Crystal; Symmetry; Case; Functional; Result
Cu3AsS4; #121; Pb_{As} center, 1 in 4; r2SCAN; density of electronic states g(E) within roughly 0.4 eV on either side of the Fermi level 0.320 states/eV per atom
Hf3Ru4Fe; #123; Hf_{Ru}^{0} center (9-fold site), 32-atom cell; OFR2; "density of electronic states g(E) within roughly 0.4 eV on either side of the Fermi level 0.424 states/eV per atom; spin polarisation near the Fermi level -8.75 %; net spin magnetization integrated over the cell 14 Bohr magnetons; largest single-site spin moment (m_max) 2.904 Bohr magnetons"
Mg4IrPdIn2; #187; V_{Mg}^{0} center (next to 3 In, 1 Ir, 4 Mg and 3 Pd), 32-atom cell; r²SCAN+SOC; density of electronic states g(E) within roughly 0.4 eV on either side of the Fermi level 0.422 states/eV per atom
Ti6V7; R-3m; neutral Ti vacancy (15-fold site), 52-atom cell; PBEsol; density of electronic states g(E) within roughly 0.4 eV on either side of the Fermi level 1.720 states/eV per atom
Co2HfSi2; #139; Bi_{Hf} center, 1 in 5; LDA; density of electronic states g(E) within roughly 0.4 eV on either side of the Fermi level 0.591 states/eV per atom
Ti5As3; P63/mcm; -; r²SCAN+rVV10; density of electronic states g(E) within roughly 0.4 eV on either side of the Fermi level 0.847 states/eV per atom
Ru4Al3B2; #123; V_{Al}^{0} center (next to 4 Al, 2 B and 8 Ru), 36-atom cell; PBEsol; density of electronic states g(E) within roughly 0.4 eV on either side of the Fermi level 0.418 states/eV per atom
NbSe2; Cm; -; HSE06+D3(BJ); density of electronic states g(E) within roughly 0.4 eV on either side of the Fermi level 0.596 states/eV per atom
BaSi2; P6/mmm; Cs substituting for Ba, 12.5% Cs; PBEsol; density of electronic states g(E) within roughly 0.4 eV on either side of the Fermi level 0.519 states/eV per atom
Ga3Al3N4P2; P3m1; -; r²SCAN+D3(BJ)-ATM; density of electronic states g(E) within roughly 0.4 eV on either side of the Fermi level 0.041 states/eV per atom
La8As3Se5; #166; Te_{Se} center (site 1 of 3), 1 in 10; vdW-DF3-opt1; density of electronic states g(E) within roughly 0.4 eV on either side of the Fermi level 0.476 states/eV per atom
BaY2S3; #164; Ta_{Y} center, 1 in 8; r²SCAN+SOC; density of electronic states g(E) within roughly 0.4 eV on either side of the Fermi level 0.373 states/eV per atom